Y2SrTe4 (Cmcm) / PET-OMat-S (machine-learned potential) / Voigt–Reuss–Hill shear modulus 16.82 GPa / Hill-averaged Young's modulus 44.02 GPa / Poisson's ratio (Hill) 0.309 / longitudinal wave speed c_L in a polycrystal 3.397 km s⁻¹ / polycrystalline transverse sound velocity 1.787 km s⁻¹ / elastic Debye temperature θ_D 182.0 K
Co2RhLa6 (11-20) surface (P-31m), 13.9 Å slab / hybrid DFT (HSE06) / computed VBM–CBM gap 0.00 eV
Sn3Pt12Ti (P4/mmm), indium on the tin site (site 1 of 2), on 1 of 6 sublattice sites / PET-OMat-S (machine-learned potential) / ΔE_sub -0.20 eV
K4Mg4As2BiSb (I4mm) / r²SCAN+SOC (remark: doubtful) / hole eff. mass (directional harmonic avg.) 0.496 m_0
Zn2Ba2O2SeTe (P3m1), iodine on the selenium site, on 1 of 4 sublattice sites / DD-RSH-CAM / computed energy separation between the highest filled and lowest empty states 0.000 eV
GaTa4GeC2 (Amm2) / DFT (r2SCAN) / N(E) within ~0.4 eV of E_F 0.368 states/eV per atom
CsFeI4 (P1) / WC / net magnetic moment of the simulation cell (spin only) 20 Bohr magnetons / maximum site-projected spin moment 3.668 Bohr magnetons
Ni2CaSiAs (100) surface (I4mm), 7.9 Å slab / r²SCAN-L / work function Φ 4.07 eV
YClBr2 (C2/m), nanosheet, 5 ML / HSE06+D3(BJ) / ionization potential 8.24 eV
D024 TiPd3 (P63/mmc), As substituting for Ti (site 2 of 2), 25% As / DFT (r2SCAN) / a 5.519 angstrom / lattice constant c 9.055 angstrom / mean dopant–neighbour distance over the 12 closest atoms 2.782 angstrom / relative change in volume per atom 1.184 %
CrSbSe3 (Pnma), zinc on the chromium site, on 1 of 8 sublattice sites / DFT (r2SCAN) / ΔE_sub 1.52 eV
ordered Sr0.5Ca0.5NbO3 (100) surface (I-42m), 11.2 Å slab / vdW-DF-C09 / work function Φ 2.55 eV
MnUBa2O6 (Fm-3m), tungsten on the uranium site, on 1 of 4 sublattice sites / PBEsol+U (remark: doubtful) / computed maximum gap around the Fermi energy 0.887 eV
D03 Fe3Si, lithium on the silicon site, on 1 of 8 sublattice sites / hybrid DFT (HSE06) (remark: doubtful) / net magnetic moment of the simulation cell (spin only) 66.96 Bohr magnetons
MoHfSi (Pnma), neutral silicon vacancy, supercell size: 24 atoms, reference: pure elements / DFT (r2SCAN) / defect formation enthalpy ΔH_f 4.04 eV
Ga2PtRhCa (100) surface (P4/nmm), 6.4 Å slab / r²SCAN+rVV10 / computed VBM–CBM gap 0.00 eV